In2GaP3(100) slab (I-4m2), 4.0 Å film | PBEsol | surface energy: 0.6 J/m2